First-principles data

Si on N's site next to Si on N's site in β-Si3N4 (P63/m) (charge -1, spin 1/2, on the N site with 3 Si at a mean 1.73 Å and the N site with 3 Si at a mean 1.73 Å, about C1 symmetry, nucleus: Si with 4 Si at 2.17 to 2.25 Å, part of the defect, 2.17 Å from the atom with the most spin) was studied in PBEsol on HSE06 geometries (remark: this charge is never the stable one; the isotropic part lacks core polarization), where its isotropic ²⁹Si hyperfine parameter A_iso equals -8.12 MHz and its ²⁹Si dipolar hyperfine coupling T (A∥ = a_iso + 2T) equals -1.59 MHz. a bilayer of GaSe-type GaInS2 (S-Ga-In-S from the bottom) on GaSe in AbbA BaaB stacking (sites lettered from the bottom, anions in capitals, strained to a common lattice) was studied in rev-vdW-DF2 (remark: not checked against measurements), where its valence-band maximum (VBM) vs. vacuum above the slab equals -6.205 eV and its vacuum-aligned CBM (top-side vacuum reference) equals -4.949 eV. Within r2SCAN+rVV10, the ligand transfer F* + Al(C2H5)3 → C2H5* + AlF(C2H5)2, which hands C2H5 to a top Zr atom (originally bonded to 6 F) on (-111) crystal plane of beta-phase ZrF4, as a surface (1.80 nm² cell) (remark: this method missed its lab check on barriers; a higher saddle may lie on the way; a lower path may exist; a more strongly bound state lies off this path) is found to have an effective barrier including desorption, defined as the largest rise from any state to a later state of 1.20 eV. The H-W pair (H_{i}–W_{Hf}) in ordered Hf0.5Zr0.5O2 (#7) (net spin 1 μB at charge +2 and 2 μB at charge +1, in a metastable form at charge +2) was studied in HSE (remark: the pair isn't bound at some charges; such energies were too low in their lab check), where its vertical emission energy for radiative electron capture at charge state +2 equals 1.68 eV and its vertical defect-to-conduction-band transition energy, initial charge +1 equals 3.44 eV.